With RPA@r²SCAN, we obtain for wurtzite ZnTe in P6_3mc, #186 a relative energy vs. the sphalerite-type polymorph of 2.18 meV per atom.

With TM, we obtain for wurtzite BP in P6_3mc, #186 a relative energy vs. the sphalerite-type polymorph of 9.30 meV per atom.

With RPA@r²SCAN, we obtain for rock-salt GaAs in Fm-3m, #225 (remark: doubtful: it includes the strain energy of another functional's geometry) a relative energy vs. the sphalerite-type polymorph of 403.8 meV per atom.

With PET-MAD-S 1.6+D3(BJ) (machine-learned potential), we obtain for BeSe in P-3m1, #164 a relative energy vs. the sphalerite-type polymorph of 102.9 meV per atom.

Calculations on NiAs-type MgSe with DFT (PBEsol) yield a relative energy vs. the sphalerite-type polymorph of -41.45 meV per atom.

With HISS, we obtain for GaSb in Fm-3m, #225 (remark: doubtful: it includes the strain energy of another functional's geometry) a relative energy vs. the sphalerite-type polymorph of 409.8 meV per atom.

With r²SCAN+D3(BJ), we obtain for ZnSe in Fm-3m (remark: doubtful: it includes the strain energy of another functional's geometry) a relative energy vs. the sphalerite-type polymorph of 295.9 meV per atom.

Calculations on NiAs-type BeTe in P6_3/mmc, #194 with DFT-LDA (remark: doubtful: it includes the strain energy of another functional's geometry) yield a relative energy vs. the sphalerite-type polymorph of 449.3 meV per atom.

Calculations on rock-salt AlAs with PBEsol+SOC (remark: doubtful: it includes the strain energy of another functional's geometry) yield a relative energy vs. the sphalerite-type polymorph of 199.8 meV per atom.

Calculations on wurtzite GaP with DFT-LDA yield a relative energy vs. the sphalerite-type polymorph of 8.37 meV per atom.

With PET-OMat-S (machine-learned potential), we obtain for BAs in P6_3/mmc, #194 a relative energy vs. the sphalerite-type polymorph of 1033 meV per atom.

With HSE06 hybrid DFT, we obtain for CdO in R3m, #160 (remark: doubtful: it includes the strain energy of another functional's geometry) a relative energy vs. the sphalerite-type polymorph of -9.56 meV per atom.

With DFT (PBEsol), we obtain for wurtzite ZnO in P6_3mc, #186 a relative energy vs. the sphalerite-type polymorph of -6.84 meV per atom.